DFT results

Ni₃Sn₃Bi (space group Cm), substitutional copper on the nickel site (next to 1 Bi, 3 Ni and 6 Sn), 16.7% Cu substitution by r²SCAN -> DOS within ~0.4 eV of E_F 0.406 states/eV per atom